First-principles data

HSE06 on r2SCAN geometries gives an O atom (bonded to 2 In and 1 Zn; 3.39 Å from the defect) at two interstitial H from a split H2 (charge 0; as one H on metal and a hydroxyl; the metals nearest to either H are Zn at 1.7 Å, Zn at 1.8 Å, In at 2.7 Å, Zn at 2.7 Å and Zn at 2.7 Å) in amorphous In-Ga-Zn oxide (In:Ga:Zn = 5:1:6) (remark: such values missed their lab check; a learned potential made the glass) an electric quadrupole coupling constant C_Q of the O-17 nucleus of 5.67 MHz.

HSE06 on r2SCAN geometries gives an O atom (bonded to 2 In and 1 Ga at 1.85 to 2.10 Å) in amorphous In-Ga-Zn-O (In:Ga:Zn = 3:2:1) (quenched sample no. 5, free of defects) (remark: such values missed their lab check; a learned potential made the glass) an electric quadrupole coupling constant C_Q of the O-17 nucleus of 5.84 MHz.

r2SCAN meta-GGA gives an O atom (bonded to 3 Ga at 1.79 to 1.93 Å) in amorphous In-Ga-O with In:Ga = 1:2 (quenched sample no. 4, free of defects) (remark: such values missed their lab check; a learned potential made the glass; the sign means little, as η is near 1) an electric quadrupole coupling constant C_Q of the O-17 nucleus of 4.57 MHz and a quadrupole asymmetry parameter η of 0.93.

HSE06 on r2SCAN geometries predicts that an O atom (bonded to 1 In and 3 Zn; 3.66 Å from the defect) at an O vacancy (charge 0; the missing O was bonded to 1 In and 3 Zn; nearest metals In at 1.9 Å, Zn at 2.0 Å, Zn at 2.3 Å, Zn at 2.4 Å and In at 2.9 Å) in amorphous In-Zn oxide (In:Zn = 1:1) (remark: such values missed their lab check; a learned potential made the glass; it may ionize in a larger cell) has an electric quadrupole coupling constant C_Q of the O-17 nucleus of 1.69 MHz.

HSE06 on r2SCAN geometries gives an O atom (bonded to 1 Ga and 2 Zn; 2.58 Å from the defect) at an O vacancy holding one H (charge -1; as H on metal; the missing O was bonded to 1 In and 3 Zn; nearest metals Zn at 1.7 Å, In at 1.8 Å, Zn at 2.2 Å, Zn at 2.5 Å and Zn at 3.5 Å) in amorphous In-Ga-Zn-O (In:Ga:Zn = 1:1:2) (remark: such values missed their lab check; a learned potential made the glass; it may ionize in a larger cell; metals trap two of the electrons, and in HSE06 such forms are almost never as stable as charge +1) an electric quadrupole coupling constant C_Q of the O-17 nucleus of 4.95 MHz.

r2SCAN meta-GGA predicts that an O atom (bonded to 3 Ga; 3.32 Å from the defect) at an O vacancy (charge 0; the missing O was bonded to 2 Ga and 2 Zn; nearest metals Zn at 1.6 Å, Zn at 1.6 Å, Ga at 1.9 Å, Ga at 2.5 Å and Ga at 3.5 Å) in amorphous Ga-Zn-O with Ga:Zn = 2:1 (remark: such values missed their lab check; a learned potential made the glass) has an electric quadrupole coupling constant C_Q of the O-17 nucleus of 4.22 MHz and a quadrupole asymmetry parameter η of 0.64.

LAK on r2SCAN geometries gives an O atom (bonded to 1 In and 3 Zn; 3.96 Å from the defect) at interstitial H (charge -1; as a hydroxyl; nearest metals Zn at 2.4 Å, In at 2.6 Å, Ga at 2.6 Å, Ga at 2.6 Å and Zn at 2.7 Å) in amorphous In-Ga-Zn-O (In:Ga:Zn = 1:3:6) (remark: such values missed their lab check; a learned potential made the glass; metals trap two of the electrons, and in HSE06 such forms are almost never as stable as charge +1) an electric quadrupole coupling constant C_Q of the O-17 nucleus of 2.75 MHz.

r2SCAN meta-GGA gives an O atom (bonded to 2 In and 2 Zn; 3.78 Å from the defect) at interstitial H (charge -1; as a hydroxyl; nearest metals In at 2.6 Å, In at 2.6 Å, Zn at 2.8 Å, In at 2.9 Å and Zn at 3.1 Å) in amorphous In-Ga-Zn-O (In:Ga:Zn = 2:1:2) (remark: such values missed their lab check; a learned potential made the glass; it may ionize in a larger cell; metals trap two of the electrons, and in HSE06 such forms are almost never as stable as charge +1) an electric quadrupole coupling constant C_Q of the O-17 nucleus of 1.66 MHz and a quadrupole asymmetry parameter η of 0.49.

LAK on r2SCAN geometries predicts that an O atom (bonded to 1 Ga and 3 Zn; 3.11 Å from the defect) at interstitial H (charge -1; as a hydroxyl; nearest metals Ga at 2.3 Å, Zn at 2.4 Å, Ga at 2.6 Å, Ga at 2.7 Å and Zn at 2.8 Å) in amorphous Ga-Zn-O with Ga:Zn = 1:2 (remark: such values missed their lab check; a learned potential made the glass; it may ionize in a larger cell; metals trap two of the electrons, and in HSE06 such forms are almost never as stable as charge +1; the sign means little, as η is near 1) has an electric quadrupole coupling constant C_Q of the O-17 nucleus of -1.05 MHz.

r2SCAN meta-GGA predicts that an O atom (bonded to 2 In and 1 Ga; 3.21 Å from the defect) at an O vacancy (charge 0; the missing O was bonded to 1 In and 2 Ga; nearest metals Ga at 1.5 Å, In at 2.1 Å, Ga at 2.1 Å, In at 3.0 Å and In at 3.5 Å) in amorphous In-Ga-O with In:Ga = 2:1 (remark: such values missed their lab check; a learned potential made the glass) has an electric quadrupole coupling constant C_Q of the O-17 nucleus of 5.28 MHz and a quadrupole asymmetry parameter η of 0.46.

r2SCAN meta-GGA predicts that an O atom (bonded to 2 Ga and 1 Zn; 3.42 Å from the defect) at an O vacancy holding one H (charge +1; as H on metal; the missing O was bonded to 2 In, 1 Ga and 1 Zn; nearest metals Ga at 1.6 Å, Zn at 2.1 Å, In at 2.4 Å, In at 2.5 Å and Ga at 3.2 Å) in amorphous In-Ga-Zn-O (In:Ga:Zn = 4:1:1) (remark: such values missed their lab check; a learned potential made the glass) has an electric quadrupole coupling constant C_Q of the O-17 nucleus of 5.24 MHz and a quadrupole asymmetry parameter η of 0.65.

HSE06 on r2SCAN geometries predicts that an O atom (neighbours Ga at 1.93 Å (which has 4 O), Ga at 1.99 Å (4 O), In at 2.19 Å (5 O), In at 2.36 Å (6 O); 2.33 Å from the defect) at an O vacancy holding one H (charge +1; as H on metal; the missing O was bonded to 1 In and 2 Ga; nearest metals Ga at 1.9 Å, Ga at 2.1 Å, In at 2.2 Å, Ga at 3.6 Å and Ga at 3.6 Å) in amorphous In-Ga-O with In:Ga = 1:5 (remark: such values missed their lab check; a learned potential made the glass) has an electric quadrupole coupling constant C_Q of the O-17 nucleus of 3.43 MHz and a quadrupole asymmetry parameter η of 0.49.

r2SCAN meta-GGA predicts that an O atom (bonded to 2 In and 1 Ga; to 2 In and 2 Ga without the defect; 3.89 Å from the defect) at an O vacancy holding one H (charge -1; as H on metal; the missing O was bonded to 2 Ga and 1 Zn; nearest metals Ga at 1.5 Å, Ga at 1.6 Å, Zn at 2.0 Å, Ga at 3.5 Å and Zn at 3.5 Å) in amorphous In-Ga-Zn-O (In:Ga:Zn = 1:3:2) (remark: such values missed their lab check; a learned potential made the glass; metals trap two of the electrons, and in HSE06 such forms are almost never as stable as charge +1; the sign means little, as η is near 1) has an electric quadrupole coupling constant C_Q of the O-17 nucleus of -3.49 MHz and a quadrupole asymmetry parameter η of 0.99.

r2SCAN meta-GGA predicts that an O atom (bonded to 1 Ga and 3 Zn; to 1 Ga and 2 Zn without the defect; 3.02 Å from the defect) at interstitial H (charge -1; as a hydroxyl; nearest metals Zn at 2.3 Å, Zn at 2.4 Å, Zn at 2.6 Å, Ga at 2.8 Å and Ga at 3.5 Å) in amorphous In-Ga-Zn oxide (In:Ga:Zn = 1:2:1) (remark: such values missed their lab check; a learned potential made the glass; metals trap two of the electrons, and in HSE06 such forms are almost never as stable as charge +1; includes a lasting rearrangement of the glass) has an electric quadrupole coupling constant C_Q of the O-17 nucleus of 2.82 MHz and a quadrupole asymmetry parameter η of 0.36.

r2SCAN meta-GGA predicts that an O atom (bonded to 2 In and 2 Zn; 3.74 Å from the defect) at an O vacancy (charge +2; the missing O was bonded to 1 In and 2 Ga; nearest metals Ga at 1.9 Å, In at 2.0 Å, Ga at 2.2 Å, In at 2.9 Å and Ga at 3.6 Å) in amorphous In-Ga-Zn-O (In:Ga:Zn = 2:3:1) (remark: such values missed their lab check; a learned potential made the glass; includes a lasting rearrangement of the glass) has an electric quadrupole coupling constant C_Q of the O-17 nucleus of -1.98 MHz and a quadrupole asymmetry parameter η of 0.84.

HSE06 on r2SCAN geometries gives an O atom (bonded to 2 In and 2 Zn; 3.89 Å from the defect) at interstitial H (charge -1; as a hydroxyl; nearest metals In at 2.5 Å, In at 2.6 Å, In at 2.8 Å, In at 2.9 Å and In at 3.3 Å) in amorphous In-Zn-O with In:Zn = 1:2 (remark: such values missed their lab check; a learned potential made the glass; metals trap two of the electrons, and in HSE06 such forms are almost never as stable as charge +1; includes a lasting rearrangement of the glass; the sign means little, as η is near 1) an electric quadrupole coupling constant C_Q of the O-17 nucleus of -1.24 MHz.

r2SCAN meta-GGA gives an O atom (bonded to 4 In; 3.05 Å from the defect) at an O vacancy holding two H (charge 0; as two H on metals; the missing O was bonded to 3 In; nearest metals In at 1.8 Å, In at 2.3 Å, In at 2.4 Å, In at 3.1 Å and In at 3.3 Å) in amorphous In-Zn oxide (In:Zn = 5:1) (remark: such values missed their lab check; a learned potential made the glass; the sign means little, as η is near 1) an electric quadrupole coupling constant C_Q of the O-17 nucleus of -2.36 MHz and a quadrupole asymmetry parameter η of 0.91.

r2SCAN meta-GGA predicts that an O atom (bonded to 3 Ga; 3.54 Å from the defect) at an O vacancy holding one H (charge -1; as H on metal; the missing O was bonded to 3 Ga; nearest metals Ga at 1.9 Å, Ga at 2.0 Å, Ga at 2.2 Å, Ga at 3.0 Å and Ga at 3.2 Å) in amorphous Ga2O3 (remark: such values missed their lab check; a learned potential made the glass; metals trap two of the electrons) has an electric quadrupole coupling constant C_Q of the O-17 nucleus of 4.43 MHz and a quadrupole asymmetry parameter η of 0.66.

LAK on r2SCAN geometries predicts that an O atom (bonded to 2 In and 1 Ga; 3.46 Å from the defect) at an O vacancy with one H 3.5 Å away (charge -1; as H on metal; the missing O was bonded to 1 In and 3 Zn; the metals nearest to the vacant site are In at 1.6 Å, In at 1.8 Å, Zn at 2.0 Å, Zn at 3.6 Å and In at 3.9 Å) in amorphous InGaZnO₄ quenched at 270 K/ps (remark: such values missed their lab check; a learned potential made the glass; metals trap two of the electrons, and in HSE06 such forms are almost never as stable as charge +1; includes a lasting rearrangement of the glass) has an electric quadrupole coupling constant C_Q of the O-17 nucleus of 4.27 MHz.

HSE06 on r2SCAN geometries predicts that an O atom (bonded to 3 In; 3.30 Å from the defect) at an O vacancy (charge +2; the missing O was bonded to 2 In and 1 Ga; nearest metals In at 2.3 Å, In at 2.4 Å, Ga at 3.3 Å, In at 3.4 Å and In at 3.6 Å) in amorphous In-Ga-O with In:Ga = 1:1 (remark: such values missed their lab check; a learned potential made the glass) has an electric quadrupole coupling constant C_Q of the O-17 nucleus of 5.99 MHz.

HSE06 on r2SCAN geometries predicts that an O atom (bonded to 2 Ga and 2 Zn; 3.68 Å from the defect) at interstitial H (charge -1; as a hydroxyl; nearest metals Ga at 2.3 Å, Ga at 2.6 Å, Ga at 2.7 Å, Zn at 3.0 Å and Ga at 3.2 Å) in amorphous Ga-Zn-O with Ga:Zn = 5:1 (remark: such values missed their lab check; a learned potential made the glass; metals trap two of the electrons; includes a lasting rearrangement of the glass) has an electric quadrupole coupling constant C_Q of the O-17 nucleus of -3.23 MHz.

HSE06 on r2SCAN geometries gives an O atom (bonded to 4 In; 3.00 Å from the defect) at interstitial H (charge -1; as a hydroxyl; nearest metals In at 2.6 Å, In at 2.8 Å, In at 2.8 Å, In at 2.8 Å and In at 3.2 Å) in amorphous In-Zn-O with In:Zn = 2:1 (remark: such values missed their lab check; a learned potential made the glass; it may ionize in a larger cell; metals trap two of the electrons, and in HSE06 such forms are almost never as stable as charge +1; includes a lasting rearrangement of the glass) an electric quadrupole coupling constant C_Q of the O-17 nucleus of 1.96 MHz.

LAK on r2SCAN geometries gives an O atom (bonded to 2 In and 2 Zn; 3.15 Å from the defect) at an O vacancy with one H 3.0 Å away (charge -1; as H on metal; the missing O was bonded to 1 In and 2 Zn; the metals nearest to the vacant site are In at 1.5 Å, Zn at 1.7 Å, Zn at 2.6 Å, Ga at 3.1 Å and Zn at 3.1 Å) in amorphous In-Ga-Zn oxide (In:Ga:Zn = 1:1:4) (remark: such values missed their lab check; a learned potential made the glass; metals trap two of the electrons, and in HSE06 such forms are almost never as stable as charge +1) an electric quadrupole coupling constant C_Q of the O-17 nucleus of 2.64 MHz.

LAK on r2SCAN geometries gives an O atom (bonded to 1 In and 3 Zn; 3.19 Å from the defect) at an O vacancy holding one H (charge +1; as H on metal; the missing O was bonded to 1 In and 3 Zn; nearest metals Zn at 2.1 Å, Zn at 2.2 Å, Zn at 2.4 Å, In at 2.4 Å and Zn at 3.1 Å) in amorphous In-Zn-O with In:Zn = 1:5 (remark: such values missed their lab check; a learned potential made the glass; the sign means little, as η is near 1) an electric quadrupole coupling constant C_Q of the O-17 nucleus of 1.69 MHz.